CsGeBiBr₆ [P312], antimony replacing bismuth (SbBi), 25% Sb; LDA; calculated maximum bandgap in the neighbourhood of the Fermi energy: 2.630 eV; calculated E_LUMO − E_HOMO: 2.630 eV
delafossite PdCoO₂ [R3̄m], neutral interstitial carbon atom (Cᵢ), 28-atom cell; r2SCAN; electronic density of states near the Fermi level (within about 0.4 eV): 0.196 states/eV per atom
Mo-Rh-Co compound MoRhCo₂ [P3m1]; PBEsol+DMFT; max. long-lived d moment (PM state): 0.967 μ_B; maximum equal-time d-shell moment: 1.764 μ_B; effective mass enhancement: 2.152
BiSb3Te6 [Imm2], (010) surface, 12.6 Å film; PBEsol (remark: doubtful: the cells may differ in a second way, such as a distortion that only some of them made, so their differences needn't come from the stated change); surface energy γ: 0.12 J/m^2
Hf₃Zr₃C₂N₄ [P3m1], phosphorus replacing carbon (PC) (next to 6 Zr), 1 in 6; HSE06; electronic density of states near the Fermi level (within about 0.4 eV): 0.226 states/eV per atom
Rb2KRhCl6 [P-3m1], (11-20) surface, 10.5 Å film; vdW-DF-cx; E_vac − E_VBM: 5.53 eV
HfMoN [P3m1]; HSE06; electronic density of states near the Fermi level (within about 0.4 eV): 0.273 states/eV per atom
Mo-Pd compound MoPd₃ [I4/mmm]; mBEEF; electronic density of states near the Fermi level (within about 0.4 eV): 0.732 states/eV per atom
Ti₃C₂Si MAX phase, palladium replacing silicon (PdSi), 1 in 8; rev-vdW-DF2 (remark: doubtful: it includes the strain energy of another functional's geometry); substitution energy: 0.83 eV
MnCoO4 [C2/m], sheet, 2 layers; HSE06+D3(BJ); maximum atom-resolved spin moment: 2.802 μ_B
copper antimonide (Cu₈Sb), (110)-oriented film, about 11 Å thick; MS1; electronic density of states near the Fermi level (within about 0.2 eV): 0.302 states/eV per atom
HfTiNbTe6 [Cm]; optB88-vdW; volume: 30.3 Å^3/atom
InAl₂P₂Sb [P3m1]; SevenNet-0 (machine-learned potential); volume: 25.0 Å^3/atom
Nb-Ir-Pd compound Nb₂IrPd [P4/mmm]; PET-MAD-S 1.6 (machine-learned potential); wavenumber of the lowest-lying optical phonon at the Brillouin zone centre (negative if imaginary): 95.21 1/cm
L12 Pd₃Sn [Pm3̄m], hafnium replacing palladium (HfPd), 1 in 24; HSE06; calculated E_LUMO − E_HOMO: 0.000 eV
hafnium selenide (HfSe₃), sulfur replacing selenium (SSe) (3-fold site) in a sheet, 1 in 48; r2SCAN+D3(BJ)-ATM; E_vac − E_VBM: 5.59 eV
Na₃Ba₃As₂Bi, (101̄0)-oriented film, about 7 Å thick (on the ordered crystal's own axes); HISS; electron affinity: 1.76 eV
ordered Mg₀.₅Cd₀.₅Te [Cm], antimony replacing cadmium (SbCd) (site 1 of 2), 1 in 12; r2SCAN; net magnetic moment of the simulation cell (spin only): 1 μ_B; maximum atom-resolved spin moment: 0.429 μ_B
Hf3Mn2Ir [P4/mmm]; PBEsol; volume: 15.8 Å^3/atom
Ti₄InC₂P [P6̄m2], scandium replacing titanium (ScTi) (site 2 of 2), 1 in 16; PBEsol; substitution energy: 0.45 eV
magnesium lead germanide (Mg₇PbGe₄) [Cm], far pair; PET-OMat-S (machine-learned potential) (remark: doubtful: the cells may differ in a second way, such as a distortion that only some of them made, so their differences needn't come from the stated change); pairwise interaction energy ΔE_int (positive = repulsive): -1.003 eV
(112̄0) Ti₄C₂AsP surface [P6̄m2], 7.8 Å film; r2SCAN; surface energy γ: 2.18 J/m^2
palladium manganese telluride (Pd₂MnTe₄) [I4₁/amd], antimony replacing tellurium (SbTe), 1 in 16; PBEsol; electronic density of states near the Fermi level (within about 0.4 eV): 0.640 states/eV per atom; spin polarization near the Fermi level: -12.66 %; net magnetic moment of the simulation cell (spin only): 10.23 μ_B; maximum atom-resolved spin moment: 3.048 μ_B
Ga₃Al₂BAs₆ [P1], mercury replacing aluminum (HgAl) (site 1 of 2), 1 in 4; PBEsol; calculated E_LUMO − E_HOMO: 0.000 eV